crystal, method, remark, result
one N atom replacing one O atom in amorphous In-Ga-Zn oxide (In:Ga:Zn atomic ratio 3:1:2), DFT (r2SCAN), "a learned potential made the glass; not checked against measurements, and a related check on crystals missed; a single hole may be bound too weakly", standard deviation over sites of the Fermi level at which charge states +1 and 0 have equal formation energy 0.44 eV; standard deviation over sites of the Fermi level at which charge states 0 and -1 have equal formation energy 0.45 eV; standard deviation of ε(+1/0) − E_VBM across sites 0.44 eV; standard deviation of ε(0/-1) − E_VBM across sites 0.47 eV
N occupying the oxygen site in a-InGaZnO₄, hybrid DFT (HSE06), "a learned potential made the glass; not checked against measurements, and a related check on crystals missed; a single hole may be bound too weakly", standard deviation over sites of the Fermi level at which charge states +1 and 0 have equal formation energy 0.38 eV; standard deviation over sites of the Fermi level at which charge states 0 and -1 have equal formation energy 0.32 eV; standard deviation of ε(+1/0) − E_VBM across sites 0.40 eV; standard deviation of ε(0/-1) − E_VBM across sites 0.32 eV
amorphous indium gallium oxide (In:Ga = 2:1 in atomic ratio) with interstitial hydrogen, hybrid DFT (HSE06), a learned potential made the glass; not checked against measurements; the RPA puts such levels lower in energy, SD over sites of the (+1/-1) CTL (hydridic H only at q = -1) 0.21 eV
amorphous indium zinc oxide (In:Zn = 1:5 in atomic ratio) with interstitial hydrogen, HISS, "a learned potential made the glass; not checked against measurements; some of its traps are shallow in r2SCAN, and may ionise in a larger cell", "standard deviation over sites of the Fermi level at which charge states +1 and -1 have equal formation energy 0.22 eV; SD of the (+1/-1) CTL over sites, with any downhill hop taken in both charge states 0.26 eV"
an O vacancy holding two H in amorphous In-Ga-Zn oxide (In:Ga:Zn = 2:1:2), HISS, a learned potential made the glass; not checked against measurements, "standard deviation over sites of the Fermi level at which charge states +2 and 0 have equal formation energy 0.11 eV; SD of the (+2/0) CTL over sites, with any downhill hop taken in both charge states 0.14 eV"
an O vacancy holding two H in amorphous In-Ga-Zn oxide (In:Ga:Zn = 3:2:1), DD-PBE0, a learned potential made the glass; not checked against measurements, "standard deviation over sites of the Fermi level at which charge states +2 and 0 have equal formation energy 0.18 eV; SD of the (+2/0) CTL over sites, with any downhill hop taken in both charge states 0.24 eV"
N on O's site in amorphous In-Ga-Zn oxide (In:Ga:Zn = 1:3:2), HISS, "a learned potential made the glass; not checked against measurements, and a related check on crystals missed; a single hole may be bound too weakly", standard deviation over sites of the Fermi level at which charge states +1 and 0 have equal formation energy 0.54 eV; standard deviation over sites of the Fermi level at which charge states 0 and -1 have equal formation energy 0.38 eV; standard deviation of ε(+1/0) − E_VBM across sites 0.53 eV; standard deviation of ε(0/-1) − E_VBM across sites 0.39 eV
F on O's site in amorphous In-Ga-Zn oxide (In:Ga:Zn = 2:2:1), DFT (r2SCAN), "a learned potential made the glass; not checked against measurements; some sites trap no further electrons; some of its traps are shallow in r2SCAN, and may ionise in a larger cell", standard deviation over sites of the Fermi level at which charge states +1 and -1 have equal formation energy 0.25 eV
"V_O filled by two H in amorphous In-Ga-Zn-O, In:Ga:Zn = 10:1:1", hybrid DFT (HSE06), a learned potential made the glass; not checked against measurements; the RPA puts such levels lower in energy, "standard deviation over sites of the Fermi level at which charge states +2 and 0 have equal formation energy 0.17 eV; SD of the (+2/0) CTL over sites, with any downhill hop taken in both charge states 0.26 eV"
one N atom replacing one O atom in amorphous In-Ga-Zn oxide (In:Ga:Zn atomic ratio 5:1:6), HSE06 (relaxed in HSE06), "a learned potential made the glass; not checked against measurements, and a related check on crystals missed", standard deviation over sites of the Fermi level at which charge states +1 and -1 have equal formation energy 0.31 eV; standard deviation over sites of the Fermi level at which charge states +1 and 0 have equal formation energy 0.44 eV; standard deviation over sites of the Fermi level at which charge states 0 and -1 have equal formation energy 0.35 eV; standard deviation of ε(+1/-1) − E_VBM across sites 0.31 eV; standard deviation of ε(+1/0) − E_VBM across sites 0.43 eV; standard deviation of ε(0/-1) − E_VBM across sites 0.37 eV
Cl on O's site in amorphous In-Ga-Zn oxide (In:Ga:Zn = 1:2:1), HSE06 (relaxed in HSE06), "a learned potential made the glass; not checked against measurements; some of its traps are shallow in r2SCAN, and may ionise in a larger cell", standard deviation over sites of the Fermi level at which charge states +1 and -1 have equal formation energy 0.35 eV
one F atom replacing one O atom in amorphous In-Ga-Zn oxide (In:Ga:Zn atomic ratio 1:3:6), HSE06 (relaxed in HSE06), "a learned potential made the glass; not checked against measurements; some of its traps are shallow in r2SCAN, and may ionise in a larger cell", standard deviation over sites of the Fermi level at which charge states +1 and -1 have equal formation energy 0.16 eV
F occupying the oxygen site in a-In₂O₃, DD-PBE0, "a learned potential made the glass; not checked against measurements; some sites trap no further electrons; some of its traps are shallow in r2SCAN, and may ionise in a larger cell", standard deviation over sites of the Fermi level at which charge states +1 and -1 have equal formation energy 0.42 eV
amorphous indium zinc oxide (In:Zn = 1:2 in atomic ratio) with interstitial oxygen, DD-PBE0, "a learned potential made the glass; not checked against measurements, and a related check on crystals missed", standard deviation over sites of the Fermi level at which charge states 0 and -2 have equal formation energy 0.26 eV; standard deviation of ε(0/-2) − E_VBM across sites 0.23 eV
fluorine substituting for oxygen in amorphous gallium zinc oxide with Ga:Zn = 1:5, HISS, "a learned potential made the glass; not checked against measurements; some of its traps are shallow in r2SCAN, and may ionise in a larger cell", standard deviation over sites of the Fermi level at which charge states +1 and -1 have equal formation energy 0.28 eV
hydrogen interstitial (H_i) in a-In-Ga-Zn-O with In:Ga:Zn = 1:1:2, DD-PBE0, "a learned potential made the glass; not checked against measurements; some of its traps are shallow in r2SCAN, and may ionise in a larger cell", "standard deviation over sites of the Fermi level at which charge states +1 and -1 have equal formation energy 0.23 eV; SD of the (+1/-1) CTL over sites, with any downhill hop taken in both charge states 0.23 eV"
an O vacancy holding two H in amorphous In-Ga-Zn oxide (In:Ga:Zn = 5:1:3), HSE06 (relaxed in HSE06), a learned potential made the glass; not checked against measurements; the RPA puts such levels lower in energy, "standard deviation over sites of the Fermi level at which charge states +2 and 0 have equal formation energy 0.26 eV; SD of the (+2/0) CTL over sites, with any downhill hop taken in both charge states 0.17 eV"
N on O's site in amorphous In-Zn oxide (In:Zn = 2:1), DD-PBE0, "a learned potential made the glass; not checked against measurements, and a related check on crystals missed", standard deviation over sites of the Fermi level at which charge states +1 and -1 have equal formation energy 0.26 eV; standard deviation of ε(+1/-1) − E_VBM across sites 0.24 eV
one N atom replacing one O atom in amorphous In-Ga-Zn oxide (In:Ga:Zn atomic ratio 3:1:1), HISS, "a learned potential made the glass; not checked against measurements, and a related check on crystals missed; a single hole may be bound too weakly", standard deviation over sites of the Fermi level at which charge states +1 and 0 have equal formation energy 0.35 eV; standard deviation over sites of the Fermi level at which charge states 0 and -1 have equal formation energy 0.45 eV; standard deviation of ε(+1/0) − E_VBM across sites 0.33 eV; standard deviation of ε(0/-1) − E_VBM across sites 0.43 eV
amorphous indium gallium oxide (In:Ga = 3:1 in atomic ratio) with interstitial hydrogen, HISS, "a learned potential made the glass; not checked against measurements; some of its traps are shallow in r2SCAN, and may ionise in a larger cell", "standard deviation over sites of the Fermi level at which charge states +1 and -1 have equal formation energy 0.24 eV; SD of the (+1/-1) CTL over sites, with any downhill hop taken in both charge states 0.21 eV; SD over sites of the (+1/-1) CTL (hydridic H only at q = -1) 0.25 eV"
one N atom replacing one O atom in amorphous In-Ga-Zn oxide (In:Ga:Zn atomic ratio 1:1:4), DD-PBE0, "a learned potential made the glass; not checked against measurements, and a related check on crystals missed; a single hole may be bound too weakly", standard deviation over sites of the Fermi level at which charge states +1 and 0 have equal formation energy 0.39 eV; standard deviation over sites of the Fermi level at which charge states 0 and -1 have equal formation energy 0.33 eV; standard deviation of ε(+1/0) − E_VBM across sites 0.37 eV; standard deviation of ε(0/-1) − E_VBM across sites 0.34 eV
one F atom replacing one O atom in amorphous In-Ga-Zn oxide (In:Ga:Zn atomic ratio 2:3:1), DFT (r2SCAN), "a learned potential made the glass; not checked against measurements; some of its traps are shallow in r2SCAN, and may ionise in a larger cell", standard deviation over sites of the Fermi level at which charge states +1 and -1 have equal formation energy 0.38 eV
H_O (one H on an O site) in amorphous Ga₂O₃, hybrid DFT (HSE06), a learned potential made the glass; not checked against measurements; the RPA puts such levels lower in energy, "standard deviation over sites of the Fermi level at which charge states +1 and -1 have equal formation energy 0.30 eV; SD of the (+1/-1) CTL over sites, with any downhill hop taken in both charge states 0.25 eV"
chlorine substituting for oxygen in amorphous indium zinc oxide with In:Zn = 5:1, HSE06 (relaxed in HSE06), "a learned potential made the glass; not checked against measurements; some sites trap no further electrons; some of its traps are shallow in r2SCAN, and may ionise in a larger cell", standard deviation over sites of the Fermi level at which charge states +1 and -1 have equal formation energy 0.23 eV